DFT results

Ti6O (space group C2/m), C substituting for O, 1 in 4 by r²SCAN → unit-cell parameter a 5.113 Å, lattice constant b 8.856 Å, c lattice constant 4.752 Å, average distance from the dopant site to its 6 nearest neighbors 2.100 Å, relative change in volume per atom 0.906 %
Ni6TaZn (space group P-6m2) by r²SCAN → unit-cell parameter a 5.100 Å, c lattice constant 4.089 Å
CN3Ti2V2 (space group R-3m), O_N center (next to 6 V), 1-in-12 replacement by r²SCAN → unit-cell parameter a 2.960 Å, c lattice constant 29.23 Å, average distance from the dopant site to its 6 nearest neighbors 2.255 Å, relative change in volume per atom 0.647 %
Ta5Cu4Ge4 (space group P-1), Zr substituting for Ta (11-fold site), 1 in 10 by r²SCAN → unit-cell parameter a 3.678 Å, lattice constant b 7.508 Å, c lattice constant 7.502 Å, average distance from the dopant site to its 11 nearest neighbors 2.886 Å, relative change in volume per atom 1.147 %
MoSTe (space group P3m1) by r²SCAN+D3(BJ) → unit-cell parameter a 3.344 Å, c lattice constant 19.92 Å
Ge2SbSc4 (space group I-42d) by r²SCAN → unit-cell parameter a 8.457 Å, c lattice constant 8.306 Å
GaNiPd (space group P4/nmm), Zn_Ga center, 1-in-8 replacement by r²SCAN → unit-cell parameter a 3.541 Å, c lattice constant 6.389 Å, average distance from the dopant site to its 9 nearest neighbors 2.511 Å, relative change in volume per atom -0.073 %
Ag2AlSbTe4 (space group I-4) by r²SCAN → unit-cell parameter a 6.504 Å, c lattice constant 12.87 Å
CoSi (space group Pnma) by r²SCAN → unit-cell parameter a 5.334 Å, lattice constant b 2.887 Å, c lattice constant 5.928 Å, mass density 6.332 g/cc, nearest-neighbor distance averaged over all atoms 2.270 Å, minimum atomic pair distance r_min 2.270 Å; vs expt.: CoSi (cubic, P213): density 6.6 g/cm³
Pb7SSe2Te4 (space group P1) by GGA-PBEsol → unit-cell parameter a 4.437 Å, lattice constant b 9.916 Å, c lattice constant 10.81 Å
Al8Fe5 (space group I-43m), Ga_Al center (12-fold site), 1-in-16 replacement by r²SCAN → unit-cell parameter a 8.774 Å, average distance from the dopant site to its 12 nearest neighbors 2.567 Å, relative change in volume per atom -0.058 %
CsGa24H24K23 (space group Cm) by r²SCAN → unit-cell parameter a 19.27 Å, lattice constant b 14.11 Å, c lattice constant 14.03 Å
Zr6C5O (space group C2/m) by r²SCAN → unit-cell parameter a 5.749 Å, lattice constant b 9.958 Å, c lattice constant 5.749 Å
HfCo5 (space group F-43m), Cu substituting for Co (16-fold site), 1 in 20 by GGA-PBEsol → unit-cell parameter a 6.609 Å, average distance from the dopant site to its 16 nearest neighbors 2.780 Å, relative change in volume per atom 0.270 %
AlPd3 (space group P4/mbm) by GGA-PBEsol → unit-cell parameter a 5.385 Å, c lattice constant 7.870 Å
FeGaMn6N2 (space group Fm-3m), P_N center, 1-in-8 replacement by r²SCAN → unit-cell parameter a 7.915 Å, average distance from the dopant site to its 6 nearest neighbors 2.242 Å, relative change in volume per atom 1.810 %